isolated Ag adatom on strained Cu(110) (in-plane ε_xx = ε_yy = −1.5%) by transition-state theory on PBEsol with r2SCAN+rVV10's prefactor (remark: not checked against measurements; the prefactor is assumed, and may be tenfold off) -> rate constant k_ex(25 °C) per path for exchange with a surface atom 440000 s⁻¹, rate constant k_ex(100 °C) per path for exchange with a surface atom 9.3e+06 s⁻¹, rate constant k_ex(250 °C) per path for exchange with a surface atom 3e+08 s⁻¹, rate constant k_ex(400 °C) per path for exchange with a surface atom 2.1e+09 s⁻¹
α-quartz SiO2, Sn–Cu defect pair (Sn_{Si}–Cu_{i}), charge 0, spin 1/2, about C1 symmetry, nucleus: O with 1 Si at 1.61 Å, 1 Cu at 2.05 Å and 1 Sn at 2.11 Å, 2.11 Å from the atom with the most spin by HSE06 (remark: this charge is never the stable one) -> p-orbital spin population in the atom's PAW sphere 0.119 electrons
ordered AlSb0.125As0.875 (F-43m), substitutional Bi impurity at the Sb site (Bi_{Sb}), ordered alloy, Δμ_Bi = 0 eV and Δμ_Sb = 0 eV relative to the elemental phases by r2SCAN with HSE06 band edges (remark: the defect may not keep this charge in a larger cell; not checked against measurements) -> defect formation energy at the valence band maximum (q = +2) 1.20 eV, defect formation energy at the valence band maximum (q = +1) 0.86 eV
gas-phase dissociation Mg(OH)(Me-amd)⁺ → Mg(Me-amd)⁺ + OH, Me-amd: N,N'-dimethylacetamidinato by ωB97M-V//ωB97X-D3(BJ) (remark: not checked against measurements) -> 0 K dissociation energy 3.06 eV
wurtzite GaN, Li–Zn defect pair (Li_{Ga}–Zn_{Ga}), overall spin moment 1 μB when the defect charge is -2, 0 μB when it is -3 by HSE06 (remark: the pair isn't bound at some charges; such energies were too low in their lab check) -> vertical emission energy for radiative electron capture at charge state -2 0.48 eV, E_abs for electron photoemission to the conduction band from q = -3 (vertical) 1.83 eV, vertical photoluminescence energy for hole capture at charge -3 1.38 eV, optical ionization energy (vertical) for hole detrapping from charge -2 2.73 eV
wurtzite AlN (P63mc), Mg on Al's site next to S on N's site, in its lowest form at each charge by r2SCAN (remark: not checked against measurements) -> lowest eigenvalue of the elastic dipole tensor in charge state +1, with the Fermi level at the VBM (positive for lattice expansion) 18.5 eV, elastic dipole P_mid (intermediate eigenvalue, positive for outward expansion of the crystal), charge +1, E_F = VBM 22.1 eV, largest principal elastic dipole component, q = +1, Fermi level referenced to and set at the VBM (positive sign for lattice dilation) 23.6 eV
bare (111)-oriented iridium surface, C atom (bonded to H, 2 C and Ru; C-C 1.42 to 1.44 Å, C-Ru 2.24 Å; one of 5 alike) of intact adsorbed RuCp2, adsorption density 0.98 nm⁻² by PBEsol ΔSCF on r2SCAN+rVV10 geometries (remark: not checked against measurements; partly dissociated, with a bond stretched by over 18%; at best metastable, as a reacted form is lower; a charge-transfer final state, so the main line may lie higher) -> work-function-corrected C 1s BE shift (adsorbate-free surface Φ added) relative to C bonded to H, 2 C and Ru in gas-phase Ru(C5H5)2 0.07 eV
diamond cubic Si (Fd-3m), B on Si's site next to interstitial Fe, charge +1, Cs but nearly C3v symmetry, local vibrational mode: the 2nd highest of 2 by r2SCAN -> vibrational frequency in the harmonic approximation 545 1/cm, harmonic vibrational frequency (64-site supercell, single k-point) 538 1/cm, harmonic local-mode frequency with boron-10 substituted for the defect's boron-11 atom 564 1/cm, harmonic frequency with one ²⁸Si atom 2.12 Å from the defect's B replaced by ³⁰Si 543 1/cm